First-principles data

| formula | space group | system | theory | remark | result | experimental value |
|---|---|---|---|---|---|---|
| Mn2FeAl | P4/mmm | - | PBEsol | without LO-TO splitting | highest zone-center phonon frequency 409 cm⁻¹ | - |
| KTlSn2Br6 | R3 | - | HSE06 | - | longitudinal speed of sound in a polycrystal 1.404 km/s; transverse speed of sound in a polycrystal 0.777 km/s; elastic Debye temperature 74.99 K | - |
| ScPdCuGe2 | I-4m2 | - | SevenNet-l3i5 (machine-learned potential) | without LO-TO splitting | highest zone-center phonon frequency 306 cm⁻¹ | - |
| MgLa2SnO6 | R-3 | - | r2SCAN | - | static dielectric constant 42.9 | La(Mg0.5Sn0.5)O3 (alloy, P21/c): static permittivity 20.1 (ceramic, microwave frequency) |
| In4SbPBi2 | I-4 | - | HSE06 | - | theoretical band gap 0.00 eV | - |
| CuGa3Sb2Se2 | P-4m2 | - | HSE06 | - | mean electron effective mass 0.04 electron masses | - |
| HfTiV4Mn6 | I4/mmm | - | SevenNet-0 (machine-learned potential) | - | volume 12.7 Å³ per atom | - |
| Ti4ZnInC2 | P-6m2 | - | PBEsol | - | volume 14.1 Å³ per atom | - |
| GaAl4BAs6 | Cm | - | PET-MAD-S 1.6 (machine-learned potential) | - | lowest optical phonon at the zone centre (negative if imaginary) 67.82 cm⁻¹ | - |
| Th3S3H3IBr2 | Cm | - | MS0 | doubtful | hole mass (harmonic mean over directions) 1.155 m_e | - |
| TiVNi | I4mm | keeping the TiNbNi lattice | r2SCAN | - | mean distance to the nearest neighbour 2.585 Å; mean distance from the V site to its 14 nearest neighbours 2.869 Å | - |
| Pt3Ru3GeSi2 | P-62m | - | PBEsol | - | formation energy -0.34 eV per atom | - |